Computed values

Task: estimate the DFT (PBEsol) result for the Cu_Al defect in AgAlO2 (Pna21) (1 of 8 replaced).
Answer: theoretical energy gap between occupied and unoccupied states 0.114 eV

Q: What does DFT (LDA) give for the Pb_Ti defect in AlTi3 (P63/mmc) (Pb doping level: 8.33%)?
A: The theoretical energy gap between occupied and unoccupied states is 0.000 eV.